vdW-DF3-opt1 predicts that PtRhIn2 (P4/mmm) has an average DOS within approximately ±0.2 eV of the Fermi level of 0.430 states/eV per atom. LDA predicts that tetragonal BaAlAu2Ga (I-4m2, #119) has an average DOS within approximately ±0.2 eV of the Fermi level of 0.582 states/eV per atom. optB86b-vdW gives rhombohedral Pd3MoSe5 (R3, #146) an average DOS within approximately ±0.2 eV of the Fermi level of 0.528 states/eV per atom. LDA (VWN) predicts that tetragonal Sc3ZrCu2 (P4/mmm, #123) has an average DOS within approximately ±0.2 eV of the Fermi level of 0.954 states/eV per atom. PBEsol gives Mg3Ir2PdIn3 (P-62m) an average DOS within approximately ±0.2 eV of the Fermi level of 0.416 states/eV per atom, a G_H of 44.36 GPa, a VRH Young's modulus of 117.9 GPa, an elastic modulus C11 of 191.0 GPa, an elastic modulus C12 of 97.20 GPa and an elastic modulus C13 of 79.88 GPa. HSE06 gives hexagonal Y2Ni2Te (P-6m2, #187) (biaxial ε_∥ = -2%, (0001) plane) an average DOS within approximately ±0.2 eV of the Fermi level of 0.737 states/eV per atom, an E_strain of 5.210 meV per atom and a mean in-plane stress σ_∥ (positive = tensile) of -1.859 GPa. HSE06 predicts that rock-salt TiN (Fm-3m) (+0.5% biaxial strain in the (001) plane) has an average DOS within approximately ±0.2 eV of the Fermi level of 0.333 states/eV per atom and an average band velocity magnitude at E_F of 9.019 10⁵ m/s. HSE06 gives TaNb5 (Cmmm) an average DOS within approximately ±0.2 eV of the Fermi level of 1.191 states/eV per atom. OFR2 predicts that hexagonal Ru5Al (P-6m2, #187) has an average DOS within approximately ±0.2 eV of the Fermi level of 0.735 states/eV per atom. LDA predicts that trigonal Zr3S4Te2 (P-3m1, #164) (biaxial ε_∥ = +1%, (0001) plane) has an average DOS within approximately ±0.2 eV of the Fermi level of 0.268 states/eV per atom, an E_strain of 1.413 meV per atom and a mean in-plane stress σ_∥ (positive = tensile) of 1.000 GPa. LDA gives tetragonal YZrSn (P4/nmm, #129) (constrained to the YZrBi lattice) an average DOS within approximately ±0.2 eV of the Fermi level of 0.869 states/eV per atom. WC gives monoclinic CaPt3ZnAl (P2/m, #10) an average DOS within approximately ±0.2 eV of the Fermi level of 0.362 states/eV per atom. MS-PBEl predicts that CdAg3 (P-6m2) has an average DOS within approximately ±0.2 eV of the Fermi level of 0.285 states/eV per atom. HSEsol predicts that hexagonal ZrPtAl (P-62m, #189) has an average DOS within approximately ±0.2 eV of the Fermi level of 0.192 states/eV per atom. PBEsol gives hexagonal Ti2CAs (P6_3/mmc, #194) an average DOS within approximately ±0.2 eV of the Fermi level of 0.577 states/eV per atom, a G_H of 86.97 GPa, a VRH Young's modulus of 225.1 GPa, an elastic modulus C11 of 246.4 GPa, an elastic modulus C12 of 150.8 GPa and an elastic modulus C13 of 133.4 GPa. rVV10 predicts that monoclinic PdGeTe4 (P2/m, #10) (remark: doubtful: it relaxed to a cell whose proportions differ from the given one's by over 8%) has an average DOS within approximately ±0.2 eV of the Fermi level of 0.544 states/eV per atom.